Computed values

r²SCAN run on CrSr3S5 (10-10) surface [P6_3/mcm] finished: surface formation energy = 0.56 J m-2
r²SCAN run on ordered Cd0.8Zn0.2O (11-23) surface [R3m] finished: surface formation energy = 1.02 J m-2
r²SCAN run on Mo4Ta (101) surface [I4/m] finished: surface formation energy = 3.36 J m-2
r²SCAN run on Al2Ag3Na (10-10) surface [P6/mmm] (remark: perhaps lowered by a distortion) finished: surface formation energy = 0.91 J m-2
r²SCAN run on RhRu3 (10-10) surface [P6_3/mmc] finished: surface formation energy = 2.94 J m-2
r²SCAN run on Cu3Tb7Te12 (11-24) surface [P31m] finished: surface formation energy = 0.42 J m-2
r²SCAN run on InMo4O6 [P4/mbm], (100) surface finished: surface formation energy = 0.90 J m-2
r²SCAN run on VFeO4 (010) surface [Cmcm] finished: surface formation energy = 0.55 J m-2
r²SCAN+rVV10 run on PdAg2S [Cmcm], (530) surface finished: surface formation energy = 0.96 J m-2
r²SCAN+rVV10 run on Bi3AsTe3S3 (0001) surface [R3m] finished: surface formation energy = 0.17 J m-2
r²SCAN run on HgAg2GeTeS3 (010) surface [Cm] finished: surface formation energy = 0.31 J m-2
r²SCAN run on chalcopyrite ZnSiAs2 [I-42d], (102) surface finished: surface formation energy = 0.81 J m-2
r²SCAN run on CeV2O5 [Cmcm], (011) surface finished: surface formation energy = 0.79 J m-2
r²SCAN run on Ga9Ni2K (10-10) surface [P6/mmm], nonmagnetic calculation finished: surface formation energy = 0.75 J m-2
r²SCAN run on Y6CN2 [C2/m], (20-3) surface finished: surface formation energy = 1.15 J m-2
r²SCAN run on Al6Fe5Mn (001) surface [Cmmm] finished: surface formation energy = 2.40 J m-2
r²SCAN run on LaRbS2 (10-17) surface [R-3m] finished: surface formation energy = 0.43 J m-2
r²SCAN run on BiZr2O2 [I4/mmm], (103) surface finished: surface formation energy = 0.94 J m-2
r²SCAN run on LaMg2Ga4 [Immm], (015) surface finished: surface formation energy = 0.86 J m-2
r²SCAN run on hexagonal diamond Si (10-10) surface [P6_3/mmc] finished: surface formation energy = 1.36 J m-2; vs lab value: Si (Fd-3m): surface energy = 1.24 J/m²
r²SCAN run on Sc7NCl12 (11-20) surface [R-3] finished: surface formation energy = 0.16 J m-2
r²SCAN run on InZnAgTe3 (001) surface [I-42d] finished: surface formation energy = 0.34 J m-2
r²SCAN run on GaSiO3 (100) surface [I4_1/a] finished: surface formation energy = 0.69 J m-2
r²SCAN run on Zn3Rb2S4 (001) surface [Ibam] finished: surface formation energy = 0.31 J m-2